{"formula": "ScInN2", "sg": "P4/mmm", "xc": "DFT (PBEsol)", "single-crystal elastic constant C33 [GPa]": 308.2, "single-crystal elastic constant C44 [GPa]": 127.9, "νH": 0.243, "longitudinal sound velocity vl (polycrystalline) [km/s]": 7.373, "polycrystalline shear wave velocity [km/s]": 4.296, "Debye characteristic temperature from elastic data [K]": 618.7}
{"formula": "GaSb3Se4Te2", "case": "ultrathin sheet, +1.5% biaxial strain in its plane", "xc": "PBE0@PBE", "calculated energy gap [eV]": 1.41}
{"formula": "L12 TiPt3", "sg": "Pm-3m", "case": "+2.4% biaxial strain in the (001) plane", "xc": "AM05", "lowest zone-center optical phonon frequency (negative if imaginary) [cm^-1]": 92.42}
{"formula": "AlB2", "sg": "P6/mmm, #191", "case": "+0.75% biaxial strain in the (10-10) plane", "xc": "DFT (PBEsol)", "density of electronic states g(E) within roughly 0.2 eV on either side of the Fermi level [states/eV per atom]": 0.126, "strain energy [meV/atom]": 1.361, "average in-plane stress (σxx + σyy)/2 (tensile > 0) [GPa]": 3.442}
{"formula": "ordered Ge0.25Si0.75O2", "sg": "Immm, #71", "case": "+1.5% biaxial strain in the (001) plane", "xc": "HSE06@PBE", "calculated minimum vertical band gap [eV]": 5.525}
{"formula": "STeTi", "sg": "P-3m1, #164", "xc": "DFT-LDA", "density of electronic states g(E) within roughly 0.2 eV on either side of the Fermi level [states/eV per atom]": 0.627}
{"formula": "cubic Cl6K2Re", "xc": "DFT (r2SCAN)", "remark": "not the ground state", "VRH shear modulus G [GPa]": 9.50, "E_VRH [GPa]": 24.19, "single-crystal elastic constant C11 [GPa]": 27.48, "single-crystal elastic constant C12 [GPa]": 13.03, "single-crystal elastic constant C44 [GPa]": 11.40, "maximum local spin moment [μ_B]": 2.486, "experiment": "ordered moment = 2.6 μB (for Re, neutron diffraction)"}
{"formula": "HfTiS4", "sg": "P-3m1", "xc": "PBE+D3(BJ)", "single-crystal elastic constant C44 [GPa]": 15.09, "νH": 0.200}
{"formula": "wurtzite Si0.5Ge0.5", "xc": "DFT-LDA", "calculated minimum vertical band gap [eV]": 0.592}
{"formula": "ordered Hf0.5Ti0.5Si0.5Ge0.5", "sg": "Pmma, #51", "xc": "DFT (PBEsol)", "density of electronic states g(E) within roughly 0.4 eV on either side of the Fermi level [states/eV per atom]": 0.587}
{"formula": "Si8Ti2VZr", "sg": "Amm2, #38", "xc": "r²SCAN+SOC", "remark": "doubtful: it includes the strain energy of another functional's geometry", "E_f [eV per atom]": -0.48}
{"formula": "ordered Hf0.5Ti0.5GeO4", "sg": "C2/m, #12", "case": "+1% biaxial strain in the (010) plane", "xc": "GW (G0W0@PBE)", "calculated minimum vertical band gap [eV]": 3.107}
{"formula": "ordered ZnSe0.4Te0.6", "sg": "Cm, #8", "xc": "DFT (PBE)", "average Zn-site bond length (4 nearest neighbors) [angstrom]": 2.602}
{"formula": "ordered Mo0.5W0.5SeTe", "sg": "P-6m2, #187", "xc": "DFT-LDA", "calculated energy gap [eV]": 0.47}
{"formula": "Ge4NiRu", "sg": "R-3m, #166", "xc": "DFT-LDA", "density of electronic states g(E) within roughly 0.2 eV on either side of the Fermi level [states/eV per atom]": 0.497}
{"formula": "Sc2InAl2N5", "sg": "R3m", "xc": "MACE-MPA-0+D3(BJ) (machine-learned potential)", "single-crystal elastic constant C44 [GPa]": 125.5, "νH": 0.249, "longitudinal sound velocity vl (polycrystalline) [km/s]": 8.697, "polycrystalline shear wave velocity [km/s]": 5.029, "Debye characteristic temperature from elastic data [K]": 762.7}
{"formula": "YInN2", "sg": "P4/nmm", "case": "-0.75% biaxial strain in the (001) plane", "xc": "DFT (PBE)", "average volume per atom [Å^3/atom]": 13.8}
{"formula": "SnTe2", "sg": "Fd-3m, #227", "xc": "DFT (r2SCAN)", "crystal density [g/cc]": 6.145, "average nearest-neighbour interatomic distance [angstrom]": 2.966, "lattice parameter a [angstrom]": 11.74, "average Te-site bond length (3 nearest neighbors) [angstrom]": 2.966}
{"formula": "ordered InSe0.75S0.25", "sg": "P-6m2, #187", "xc": "r²SCAN+rVV10", "calculated minimum vertical band gap [eV]": 0.703}
{"formula": "RuIr", "sg": "R-3m", "xc": "DFT (r2SCAN)", "density of electronic states g(E) within roughly 0.2 eV on either side of the Fermi level [states/eV per atom]": 0.880, "mean Fermi velocity ⟨vF⟩ [10⁵ m/s]": 7.134}
{"formula": "Li2TaNbS6", "sg": "R3", "xc": "MACE-MPA-0 (machine-learned potential)", "lowest zone-center optical phonon frequency (negative if imaginary) [cm^-1]": 42.21}
{"formula": "GeLi8O6", "sg": "R-3, #148", "xc": "SevenNet-l3i5 (machine-learned potential)", "remark": "without LO-TO splitting", "maximum zone-center phonon frequency (no LO-TO splitting) [cm^-1]": 616}
{"formula": "CrMoN2", "sg": "P-3m1, #164", "xc": "MACE-MPA-0 (machine-learned potential)", "VRH shear modulus G [GPa]": 191.5, "E_VRH [GPa]": 497.1, "single-crystal elastic constant C11 [GPa]": 628.1, "single-crystal elastic constant C12 [GPa]": 268.4, "single-crystal elastic constant C13 [GPa]": 291.7, "single-crystal elastic constant C33 [GPa]": 755.3}
{"formula": "ScCoNi2", "sg": "R-3m", "xc": "DFT (PBE)", "maximum local spin moment [μ_B]": 1.300}